At the MACE-MPA-0 (machine-learned potential) level, ordered Sr₀.₅Ca₀.₅NbO₃ (space group P4/mmm) shows a bulk modulus K of 181 GPa. At the CHGNet 0.3.0 (machine-learned potential) level, Bi₂MnAlO₆ (space group Amm2) shows an atomic volume of 12.5 A^3/atom. According to DFT (PBE), TlHF₂ (space group P4/mmm) has an atomic volume of 18.9 A^3/atom. According to HSE06@PBE, HfSi₅N₈ (space group R3̄m) has a theoretical lowest direct bandgap of 3.266 eV. At the DFT-LDA level, HfWMoC₂ (space group R3m) (remark: doubtful: it includes the strain energy of another functional's geometry) shows a ΔE_f of -0.22 eV/atom. According to DFT (PBEsol), HfMoO₅ (space group I4mm) (remark: doubtful) has a CBM effective mass of 0.44 m_e. At the DFT-LDA level, NaCl-type cesium bromide (remark: doubtful) shows a hole effective mass m_h* harmonically averaged over directions of 1.342 m_e. At the DFT (PBE) level, PbGeTi₂O₆ (space group I4mm) (biaxial ε_∥ = -1%, (001) plane) shows an out-of-plane strain ε_⊥ for the (001) orientation of 1.679 %.